Computed values

Formula; System; Method; Remark; Average bond length d_avg between surface NH and its 3 coordinating cations [Å]; Average Bader charge per surface NH group with 3 cation neighbors [e]; Average bond length d_avg between surface NH₂ and its 2 coordinating cations [Å]; Average Bader charge per surface NH₂ group with 2 cation neighbors [e]; Average bond length d_avg of surface O coordinated to 3 metal atoms [Å]; avg. Bader charge of surface O (CN = 3) [e]
isolated slab with 8 metal-atom layers built from bulk P21/c ZrO₂ in the (1̄01) orientation; 3 substitutional (NH)_O per 35 Å² of each surface; r2SCAN+rVV10; not checked against measurements; 2.22; -1.21; 2.32; -0.65; 2.10; -1.32